First-principles data

low-density amorphous InGaZnO4 (5.53 g/cm³), O atom (bonded to 1 Ga and 2 Zn; 2.99 Å from the defect) at two interstitial H from a split H2 (charge 0; as one H on metal and a hydroxyl; the metals nearest to either H are Zn at 1.7 Å, Zn at 1.7 Å, Zn at 2.3 Å, Ga at 2.4 Å and Ga at 2.6 Å) | HSE06 on r²SCAN geometries (remark: such values missed their lab check; a learned potential made the glass) | C_Q(¹⁷O) 4.95 MHz
amorphous multicomponent oxide with In, Ga and Zn cations in a mole ratio of 5:1:6, O atom (bonded to 2 In and 2 Zn; 3.27 Å from the defect) at an O vacancy holding one H (charge -1; as H on metal; the missing O was bonded to 1 In and 2 Zn; nearest metals Zn at 1.9 Å, Zn at 2.0 Å, In at 2.4 Å, In at 2.7 Å and Zn at 2.8 Å) | HSE06 on r²SCAN geometries (remark: such values missed their lab check; a learned potential made the glass; metals trap two of the electrons, and in HSE06 such forms are almost never as stable as charge +1) | C_Q(¹⁷O) -4.30 MHz
amorphous multicomponent oxide with In, Ga and Zn cations in a mole ratio of 1:1:2, O atom (bonded to 2 In and 2 Zn at 1.90 to 2.34 Å), defect-free, quenched sample 7 | r²SCAN with semicore states (remark: such values missed their lab check; a learned potential made the glass) | C_Q(¹⁷O) 2.54 MHz
amorphous gallium-zinc oxide (1:1 Ga:Zn), O atom (bonded to 2 Ga and 1 Zn; 2.70 Å from the defect) at an O vacancy (charge 0; the missing O was bonded to 2 Ga and 1 Zn; nearest metals Ga at 1.2 Å, Ga at 1.6 Å, Zn at 2.1 Å, Zn at 2.8 Å and Ga at 3.2 Å) | DFT-r2SCAN (remark: such values missed their lab check; a learned potential made the glass; the sign means little, as η is near 1) | C_Q(¹⁷O) -4.25 MHz | η (EFG) 0.91
amorphous indium-zinc oxide (5:1 In:Zn), O atom (bonded to 3 In and 1 Zn at 2.08 to 2.17 Å), defect-free, quenched sample 4 | r²SCAN with semicore states (remark: such values missed their lab check; a learned potential made the glass) | C_Q(¹⁷O) 2.76 MHz
amorphous form of Ga2O3, O atom (bonded to 3 Ga at 1.83 to 1.98 Å) (the higher in coupling of 2 such), defect-free, quenched sample 8 | r²SCAN with semicore states (remark: such values missed their lab check; a learned potential made the glass) | C_Q(¹⁷O) 5.47 MHz
amorphous multicomponent oxide with In, Ga and Zn cations in a mole ratio of 3:2:1, O atom (bonded to 3 In and 1 Ga; 2.57 Å from the defect) at an O vacancy with one H 6.8 Å away (charge +1; as H on metal; the missing O was bonded to 2 In, 1 Ga and 1 Zn; the metals nearest to the vacant site are Zn at 1.9 Å, In at 1.9 Å, Ga at 2.3 Å, In at 2.5 Å and In at 3.4 Å) | DFT-r2SCAN (remark: such values missed their lab check; a learned potential made the glass; includes a lasting rearrangement of the glass) | C_Q(¹⁷O) -3.51 MHz | η (EFG) 0.69
amorphous indium-zinc oxide (1:3 In:Zn), O atom (bonded to 2 In and 2 Zn; 2.92 Å from the defect) at interstitial H (charge +1; as a hydroxyl; nearest metals Zn at 2.2 Å, Zn at 2.3 Å, Zn at 2.5 Å, Zn at 2.7 Å and Zn at 2.7 Å) | HSE06 on r²SCAN geometries (remark: such values missed their lab check; a learned potential made the glass) | C_Q(¹⁷O) 1.75 MHz
amorphous In-Ga-Zn oxide (In:Ga:Zn = 1:2:1), O atom (bonded to 1 In, 2 Ga and 1 Zn; 3.87 Å from the defect) at an O vacancy with one H 2.4 Å away (charge -1; as H on metal; the missing O was bonded to 3 Ga; the metals nearest to the vacant site are Ga at 1.4 Å, Zn at 2.0 Å, Ga at 2.3 Å, Zn at 3.0 Å and Ga at 3.2 Å) | HSE06 on r²SCAN geometries (remark: such values missed their lab check; a learned potential made the glass; metals trap two of the electrons, and in HSE06 such forms are almost never as stable as charge +1) | C_Q(¹⁷O) 2.62 MHz
amorphous indium-zinc oxide (2:1 In:Zn), O atom (bonded to 3 In; to 3 In and 1 Zn without the defect; 1.52 Å from the defect) at interstitial H (charge +1; as a hydroxyl; nearest metals In at 2.6 Å, In at 2.7 Å, In at 2.7 Å, Zn at 2.8 Å and In at 2.9 Å) | DFT-r2SCAN (remark: such values missed their lab check; a learned potential made the glass; includes a lasting rearrangement of the glass) | C_Q(¹⁷O) 2.90 MHz | η (EFG) 0.73
amorphous In-Ga-Zn oxide (In:Ga:Zn = 2:3:1), O atom (bonded to 2 Ga and 1 Zn at 1.86 to 1.95 Å), defect-free, quenched sample 7 | LAK on r²SCAN geometries (remark: such values missed their lab check; a learned potential made the glass) | C_Q(¹⁷O) 4.83 MHz
amorphous In-Ga oxide (In:Ga = 1:2), O atom (bonded to 2 In and 2 Ga; to 2 In and 1 Ga without the defect; 3.02 Å from the defect) at an O vacancy (charge +2; the missing O was bonded to 1 In and 2 Ga; nearest metals Ga at 2.1 Å, Ga at 2.2 Å, In at 2.9 Å, In at 3.3 Å and Ga at 3.4 Å) | LAK on r²SCAN geometries (remark: such values missed their lab check; a learned potential made the glass) | C_Q(¹⁷O) 1.75 MHz